formula; symmetry; method; elastic bulk modulus [GPa]
ZnCa2BaSe4; Cmcm, no. 63; r2SCAN+rVV10; 48
MoSi2O6; C2/c, no. 15; r2SCAN+U; 110